Calculated properties

ordered Rb0.5Na0.5TaO3 [Pmm2] by DD-r2SCANH with spin-orbit coupling => minimum direct energy gap less the fundamental gap with the dielectric-dependent hybrid DD-r²SCANH 0.07 eV
LiSrAs [Pnma] by DD-r2SCANH with spin-orbit coupling => minimum direct energy gap less the fundamental gap with the dielectric-dependent hybrid DD-r²SCANH 0.00 eV
monoclinic K2TeBr6 [P21/c] by DD-r2SCANH with spin-orbit coupling => minimum direct energy gap less the fundamental gap with the dielectric-dependent hybrid DD-r²SCANH 0.15 eV
Hg2GeO4 [Fddd] by DD-r2SCANH with spin-orbit coupling => minimum direct energy gap less the fundamental gap with the dielectric-dependent hybrid DD-r²SCANH 0.10 eV
tantalum borate [I41/a] by DD-r2SCANH with spin-orbit coupling => minimum direct energy gap less the fundamental gap with the dielectric-dependent hybrid DD-r²SCANH 0.16 eV
NaRhPbH6 [F-43m] by DD-r2SCANH with spin-orbit coupling => minimum direct energy gap less the fundamental gap with the dielectric-dependent hybrid DD-r²SCANH 0.31 eV
Cs2AlBS4 [C2] by DD-r2SCANH with spin-orbit coupling => minimum direct energy gap less the fundamental gap with the dielectric-dependent hybrid DD-r²SCANH 0.32 eV
Ca3AsBr3 [Pm-3m] by DD-r2SCANH with spin-orbit coupling => minimum direct energy gap less the fundamental gap with the dielectric-dependent hybrid DD-r²SCANH 0.00 eV
CuAlSn2P4 [I-42m] by DD-r2SCANH with spin-orbit coupling => minimum direct energy gap less the fundamental gap with the dielectric-dependent hybrid DD-r²SCANH 0.16 eV
CsRbMoSe4 [Pnma] by DD-r2SCANH with spin-orbit coupling => minimum direct energy gap less the fundamental gap with the dielectric-dependent hybrid DD-r²SCANH 0.00 eV
epsilon-vanadyl phosphate [Cc] by DD-r2SCANH => minimum direct energy gap less the fundamental gap with the dielectric-dependent hybrid DD-r²SCANH 0.05 eV
TlPb2Ta3O10 [P4/mmm] by DD-r2SCANH with spin-orbit coupling => minimum direct energy gap less the fundamental gap with the dielectric-dependent hybrid DD-r²SCANH 0.93 eV
6H hexagonal perovskite Ba3SrTa2O9 by DD-r2SCANH with spin-orbit coupling => minimum direct energy gap less the fundamental gap with the dielectric-dependent hybrid DD-r²SCANH 0.04 eV
CdIBr [P63mc] by DD-r2SCANH with spin-orbit coupling => minimum direct energy gap less the fundamental gap with the dielectric-dependent hybrid DD-r²SCANH 0.00 eV
Ruddlesden-Popper Ba2ZrO4 [I4/mmm] by DD-r2SCANH with spin-orbit coupling => minimum direct energy gap less the fundamental gap with the dielectric-dependent hybrid DD-r²SCANH 0.16 eV
K3Nb(O2)4 [I-42m] by DD-r2SCANH with spin-orbit coupling => minimum direct energy gap less the fundamental gap with the dielectric-dependent hybrid DD-r²SCANH 0.16 eV
thallium aluminum molybdate [P-3m1] by DD-r2SCANH with spin-orbit coupling => minimum direct energy gap less the fundamental gap with the dielectric-dependent hybrid DD-r²SCANH 0.05 eV
hafnium diselenide [R-3m] by DD-r2SCANH with spin-orbit coupling => minimum direct energy gap less the fundamental gap with the dielectric-dependent hybrid DD-r²SCANH 1.01 eV
Cs2AgPSe4 [C2] by DD-r2SCANH with spin-orbit coupling => minimum direct energy gap less the fundamental gap with the dielectric-dependent hybrid DD-r²SCANH 0.20 eV
Na2TiO3 [C2/c] by DD-r2SCANH => minimum direct energy gap less the fundamental gap with the dielectric-dependent hybrid DD-r²SCANH 0.00 eV
K4TeO5 [I4] by DD-r2SCANH with spin-orbit coupling => minimum direct energy gap less the fundamental gap with the dielectric-dependent hybrid DD-r²SCANH 0.06 eV
Ba3I5Cl [Amm2] by DD-r2SCANH with spin-orbit coupling => minimum direct energy gap less the fundamental gap with the dielectric-dependent hybrid DD-r²SCANH 0.00 eV
rhombohedral lithium niobate [R3c] by DD-r2SCANH with spin-orbit coupling => minimum direct energy gap less the fundamental gap with the dielectric-dependent hybrid DD-r²SCANH 0.10 eV
NaScMo2O8 [P-3m1] by DD-r2SCANH with spin-orbit coupling => minimum direct energy gap less the fundamental gap with the dielectric-dependent hybrid DD-r²SCANH 0.00 eV